monoclinic Cd2 O5 Zn3 [Cm]
functional: PBE+D3(BJ)
ΔHf: -1.22 eV per atom

trigonal Br1 N1 Ta1 [P3m1]
functional: SevenNet-l3i5 (machine-learned potential)
remark: doubtful: it includes the strain energy of another functional's geometry
ΔHf: -0.55 eV per atom

rhombohedral Hg1 S2 Zn1 [R3m]
functional: PBEsol
ΔHf: -0.49 eV per atom

V3Bi2 [R-3m]
functional: PBEsol
ΔHf: 0.10 eV per atom

rhombohedral C5 Hf2 Ta3 [R-3m]
functional: PET-OMat-S (machine-learned potential)
ΔHf: -0.83 eV per atom

monoclinic Ge2 Ni1 Pd3 Pt2 Si1 [Pm]
functional: r2SCAN
ΔHf: -0.53 eV per atom

monoclinic Li1 S2 Sb1 [P21/m]
functional: r2SCAN
ΔHf: -0.77 eV per atom

monoclinic C2 N2 Nb7 Ta1 [Pm]
functional: LDA
remark: doubtful: it includes the strain energy of another functional's geometry
ΔHf: -0.90 eV per atom

cubic Ag1 K3 [Pm-3m]
functional: PBE
ΔHf: 0.10 eV per atom

rhombohedral Al1 In1 O3 [R3c]
functional: MACE-MPA-0+D3(BJ) (machine-learned potential)
ΔHf: -2.48 eV per atom

monoclinic Mo2 Se1 Te3 [Pm], freestanding sheet, 1L
functional: PET-OMAD-S (machine-learned potential)
remark: doubtful: it includes the strain energy of another functional's geometry
ΔHf: -0.31 eV per atom

orthorhombic Fe1 Ni2 Pt1 [Pmmm]
functional: PBEsol
ΔHf: -0.09 eV per atom